Task: estimate the one-shot HSE06 on r2SCAN+rVV10 orbitals and geometries result for a freestanding nanosheet of polar Pmn2_1-phase HfO<sub>2</sub> with (110) faces and 5 cation layers (2 O removed from each face of the 47 Å² slab cell with 2 F added for each one, indexed using cell edges of 3.4, 5.1 and 3.8 Å) (remark: not checked against measurements).
Answer: surface energy γ (mean of both faces, relative to the crystal and free HF and H2O at 0 K) -0.23 J/m^2, formation energy relative to bulk monoclinic P21/c and gas-phase HF and H<sub>2</sub>O at 0 K 69.8 meV per cation, E<sub>rel</sub> of the parent crystal (reference: bulk monoclinic P21/c) 136.2 meV per cation, ΔE per O → 2 F exchange vs. the bare slab (HF in, H<sub>2</sub>O out, negative if favorable) -2.211 eV and ionisation potential shift relative to the clean slab (measured from the bulk valence band maximum, averaged over the two faces) 1.47 eV

Q: What does PBEsol on r2SCAN+rVV10 geometries give for a free-standing (-101) film of 8 cation layers cut from monoclinic (P21/c) ZrO2 (with 1 × (3 O replaced by 2 N) on each face per 35 Å² cell) (remark: not checked against measurements)?
A: The surface energy γ (mean of both faces, relative to the crystal and free NH3 and H2O at 0 K) is 3.17 J/m^2, the formation energy relative to bulk monoclinic P21/c and gas-phase NH<sub>3</sub> and H<sub>2</sub>O at 0 K is 874.6 meV per cation, the formation energy from the clean slab per 2 N substituted for 3 O (NH<sub>3</sub> consumed, H<sub>2</sub>O released, negative if exothermic) is 4.034 eV and the absolute electrostatic potential energy difference between the vacuum regions on either side of the slab is 0.00 eV.

Q: What does PBEsol on r2SCAN+rVV10 geometries give for a free-standing (011) film of 8 cation layers cut from non-polar orthorhombic (Pbcn) Hf0.5Zr0.5O2 (indexed on a 4.9 × 5.7 × 5.2 Å cell, Hf and Zr in alternate planes, bare) (remark: not checked against measurements)?
A: The surface energy γ (mean of both faces) is 1.58 J/m^2, the E − E(bulk monoclinic P21/c) is 618.3 meV per cation, the E<sub>rel</sub> of the parent crystal (reference: bulk monoclinic P21/c) is 146.2 meV per cation and the absolute electrostatic potential energy difference between the vacuum regions on either side of the slab is 0.27 eV.

Task: estimate the r2SCAN+rVV10 result for an unsupported (101) slab of rutile TiO<sub>2</sub> (space group P42/mnm) containing 6 cation layers (2×1 supercell, 7 H<sub>2</sub>O adsorbed on each surface per 50 Å² cell) (remark: this method missed its lab check).
Answer: surface energy γ (mean of both faces, relative to the crystal and free H2O at 0 K) -0.98 J/m^2 and E<sub>ads</sub> per H<sub>2</sub>O on the clean slab (negative if exothermic) -1.088 eV